| crystal | symmetry | case | expt. | method | remark | result |
|---|---|---|---|---|---|---|
| Cd6Te5Se | P31m, #157 | (10-10) surface, 20.8 Å thick film | - | PET-OMat-S+D3(BJ) (machine-learned potential) | - | surface energy 0.3 J/m² |
| ordered Mg0.4Cd0.4Hg0.2Te | C2, #5 | - | - | PBEsol | - | energy of formation -0.5 eV per atom |
| Si4GeC3 | P-43m, #215 | - | - | PBE | - | density 3.569 g/cm³; mean distance to the nearest neighbour 2.004 Å; lattice constant a 4.685 Å; mean distance from C to its 4 nearest neighbours 1.974 Å; mean distance from Ge to its 4 nearest neighbours 2.216 Å |
| ordered Hf0.5Zr0.5SeTe | Pm, #6 | nanosheet, 2-layer slab | - | PBEsol | doubtful | work function 4.9 eV |
| ordered TaS0.5Se1.5 | Pm, #6 | nanosheet, 1 ML | - | PBE+D3(BJ) | - | energy of formation -0.8 eV per atom |
| CoCu2 | Fm-3m, #225 | (1 1 0) surface, 7.8 Å thick film | - | PBE | - | work function 4.5 eV |
| YCl3 | C2/m | - | - | PBE+D3(BJ) | - | mean spacing of the layers 5.882 Å |
| FeSi-type rhodium germanide | - | (0 0 1) surface, 7.3 Å thick film | - | PBE | - | density of states within about 0.2 eV of the Fermi level 0.606 states/eV per atom |
| orthorhombic platinum silicide | Pnma, #62 | (0 1 0) surface, 5.4 Å thick film | PtSi (Pnma): work function 4.97 eV | PBEsol | - | work function 4.9 eV |
| tin disulfide | Fd-3m, #227 | (0 0 1) surface, 5.3 Å thick film | - | PBE | - | mean distance to the nearest neighbour 2.494 Å; distance between the film's outermost nuclei 3.009 Å; shortest distance between two atoms 2.480 Å |
| Mg2ZnO3 | - | (001) film, about 9 Å thick ({110} on the underlying cubic axes), with Cd for the outermost Mg | - | HSE06 | - | calculated band gap 1.4 eV |
| rhombohedral bismuth selenide | R-3m, #166 | - | - | GFN1-xTB (tight binding) | - | elastic constant C44 17.64 GPa; Poisson's ratio (Hill average) 0.342 |
| ordered Li2Se0.75S0.25 | Pm-3m, #221 | - | - | PBEsol | - | mean electron mass 0.37 electron masses |
| Ga2AlNP2 | Imm2, #44 | (1 0 0) surface, 3.6 Å thick film | - | PBE0@PBE | - | ionization potential 6.2 eV |
| IrCu5Al4 | C2/m, #12 | (0 1 0) surface, 8.0 Å thick film | - | PBE | doubtful: it includes the strain energy of another functional's geometry | surface energy 1.3 J/m² |
| SrAlGe | P-6m2 | (11-20) surface, 8.7 Å film | - | PBE | - | density of states within about 0.2 eV of the Fermi level 0.517 states/eV per atom |
| ZrSSe | - | neutral S vacancy (site 2 of 3) in a sheet, 24-atom cell, from the pure elements | - | r2SCAN+D3(BJ) | doubtful: it includes the strain energy of another functional's geometry | defect formation energy 3.5 eV |
| Ti3CrN4 | P4/mmm | neutral Cr-on-Ti antisite (site 2 of 2), 32-atom cell, from the pure elements | - | PET-OMat-S (machine-learned potential) | - | defect formation energy 2.8 eV |
| 1T-hafnium disulfide | - | nanosheet, 2-layer slab | - | rev-vdW-DF2 | - | calculated smallest direct gap 2.049 eV |
| ordered SnS1.75Se0.25 | R3m, #160 | neutral Se on the Sn site (next to 6 S), supercell of 24 atoms | - | HSE06@PBE | - | calculated widest gap near the Fermi level 1.537 eV; calculated gap between filled and empty levels 1.537 eV |
| NiCuAl | P3m1 | (11-20) surface, 4.0 Å film | - | PBE | - | mean distance to the nearest neighbour 2.433 Å; distance between the film's outermost nuclei 2.939 Å; shortest distance between two atoms 2.373 Å |
| W2MoSi6 | C2/m | - | - | r2SCAN | - | volume 13 Å³ per atom |
| face-centered cubic silver | - | (0 0 1) surface, 8.3 Å thick film | work function 4.64 eV (fcc, single crystal, (001) face) | PBE | - | work function 4.2 eV |
| NbMoN2 | P63/mmc, #194 | Hf on the Nb site, substitution level 1/8 | - | PBE | - | density of states within about 0.4 eV of the Fermi level 0.323 states/eV per atom |